{"formula": "free-standing Hf0.5Zr0.5O2 slab (parent phase: polar orthorhombic Pca21, orientation: (111), cation layers: 5)", "case": "polar axis c, Hf and Zr in alternate planes, with 1 × (O replaced by N on the positive face and O replaced by F on the negative face) per 45 Å² cell", "xc": "one-shot HSE06 on r2SCAN+rVV10 orbitals and geometries", "remark": "not checked against measurements; the k-mesh can miss a band edge", "ionisation energy EI on the P+ side [eV]": 7.35, "ionization potential of the negatively polarized surface [eV]": 7.61, "electron affinity E_vac − EC on the side with positive bound polarization charge [eV]": 2.03, "Eea (negatively polarised face) [eV]": 2.28, "computed band gap Eg (counting any surface states) [eV]": 5.32}
{"formula": "a free-standing (001) film of 2 cation layers cut from monoclinic (P21/c) HfO2", "case": "with 2 H2O taken up on each face per 26 Å² cell", "xc": "HSE06 on r2SCAN+rVV10 geometries", "remark": "not checked against measurements; sensitive to the arrangement of H; the k-mesh can miss a band edge", "ionisation energy (mean of both faces) [eV]": 7.19, "electron affinity E_vac − EC (avg. of both sides) [eV]": 1.12, "computed band gap Eg (counting any surface states) [eV]": 6.08}
{"formula": "substrate-free ZrO2 film 6 cation layers thick, cut parallel to the (001) plane of the monoclinic P21/c crystal", "case": "with 1 HCl taken up on each face per 27 Å² cell", "xc": "r2SCAN+rVV10", "remark": "the same calculation in HSE06 missed its lab check; sensitive to the arrangement of H; the k-mesh can miss a band edge", "bulk-referenced IP of the surface with the higher vacuum energy [eV]": 7.66, "ionisation energy I from bulk Ev at the face with lower E_vac [eV]": 7.62}